First-principles data

Q: What does HSE03 give for the AlGaP<sub>2</sub> (11-20) surface (No. 166) (9.6 Å thin film) (remark: doubtful: it includes the strain energy of another functional's geometry)?
A: The surface energy γ is 0.96 J/m^2.

Task: estimate the BEEF-vdW result for the Cu<sub>5</sub>Mg (10-10) surface (No. 155) (5.2 Å thin film) (remark: doubtful: it includes the strain energy of another functional's geometry).
Answer: surface energy γ 1.31 J/m^2

Q: What does HSE06 give for the Cl<sub>6</sub>LiTiTl<sub>2</sub> (10-10) surface (No. 164) (17.8 Å thin film)?
A: The surface energy γ is 0.05 J/m^2.

Q: What does PBEsol give for the Ag<sub>4</sub>O<sub>5</sub>Te (001) surface (No. 87) (7.8 Å thin film)?
A: The surface energy γ is 0.66 J/m^2.

Q: What does r2SCAN give for the O3-sodium cobalt oxide (11-20) surface (8.7 Å thin film) (remark: doubtful: the run may have ended in a false, metastable or unconverged electronic or spin state)?
A: The surface energy γ is 1.89 J/m^2.

Q: What does PBEsol give for the NbO<sub>8</sub>TiW<sub>2</sub> (010) surface (No. 35) (10.3 Å thin film)?
A: The surface energy γ is 1.27 J/m^2.

Q: What does HISS give for the (100) surface of Cs2SnBr4I2 (I4/mmm) (4.0 Å film) (remark: doubtful: it includes the strain energy of another functional's geometry)?
A: The surface energy γ is 0.08 J/m^2.

Task: estimate the rev-vdW-DF2 result for the Au<sub>2</sub>Ga<sub>4</sub>Sc<sub>3</sub> (001) surface (No. 12) (7.3 Å thin film) (remark: doubtful: it includes the strain energy of another functional's geometry).
Answer: surface energy γ 1.22 J/m^2

Task: estimate the HISS result for the O<sub>4</sub>TiV (110) surface (No. 109) (11.4 Å thin film) (remark: doubtful: it includes the strain energy of another functional's geometry).
Answer: surface energy γ 0.78 J/m^2

Task: estimate the OFR2 result for a (100)-oriented surface of HfO<sub>2</sub> (hafnia) (No. 12) (7.7 Å thin film) (remark: doubtful: it includes the strain energy of another functional's geometry).
Answer: surface energy γ 1.20 J/m^2

Q: What does r2SCAN give for the CdPb<sub>2</sub>S<sub>3</sub> (100) surface (No. 71) (8.0 Å thin film)?
A: The surface energy γ is 0.42 J/m^2.

Q: What does PBEsol give for the (0001) surface of Ca3Mg4Y2 (P-3m1) (10.2 Å film)?
A: The surface energy γ is 0.55 J/m^2.

Task: estimate the HSE06 result for the CuMoNi (11-20) surface (No. 187) (8.2 Å thin film) (remark: doubtful: it includes the strain energy of another functional's geometry).
Answer: surface energy γ 2.63 J/m^2

Q: What does PET-OMAD-S (machine-learned potential) give for the (10-10) surface of Hf6Sn2Ge (P-62m) (6.5 Å film)?
A: The surface energy γ is 1.72 J/m^2.

Q: What does HSE06 give for the Pd<sub>3</sub>S (100) surface (No. 63) (7.3 Å thin film) (remark: doubtful: it includes the strain energy of another functional's geometry)?
A: The surface energy γ is 1.18 J/m^2.

Task: estimate the r2SCAN result for the Ag<sub>4</sub>Cu (110) surface (No. 123) (8.0 Å thin film).
Answer: surface energy γ 1.07 J/m^2

Task: estimate the r2SCAN result for the As<sub>3</sub>CuGe<sub>2</sub> (100) surface (No. 44) (7.9 Å thin film).
Answer: surface energy γ 0.69 J/m^2

Q: What does PBEsol give for the Co<sub>5</sub>Fe<sub>3</sub> (11-20) surface (No. 156) (3.7 Å thin film)?
A: The surface energy γ is 2.82 J/m^2.

Q: What does SOGGA give for the Ni<sub>4</sub>Ta<sub>3</sub> (100) surface (No. 139) (7.8 Å thin film) (remark: doubtful: it includes the strain energy of another functional's geometry)?
A: The surface energy γ is 3.29 J/m^2.

Q: What does PET-OMat-S (machine-learned potential) give for the (001) surface of Cu2Al (I41/amd) (22.2 Å film)?
A: The surface energy γ is 1.43 J/m^2.

Task: estimate the r2SCAN+rVV10 result for the AgCu<sub>8</sub>Pt<sub>3</sub> (001) surface (No. 12) (6.4 Å thin film) (remark: doubtful: the cells may differ in a second way, such as a distortion that only some of them made, so their differences needn't come from the stated change).
Answer: surface energy γ 1.98 J/m^2

Task: estimate the HISS result for the (010) surface of PtNi5Al6 (Cmmm) (6.2 Å film) (remark: doubtful: it includes the strain energy of another functional's geometry).
Answer: surface energy γ 1.85 J/m^2

Q: What does EAM (force field) give for the monoclinic NiTi (001) surface (18.6 Å thin film) (remark: doubtful)?
A: The surface energy γ is 1.71 J/m^2.

Q: What does HSE06 give for the La<sub>4</sub>Se<sub>5</sub>Y (001) surface (No. 87) (11.9 Å thin film) (remark: doubtful: it includes the strain energy of another functional's geometry)?
A: The surface energy γ is 0.49 J/m^2.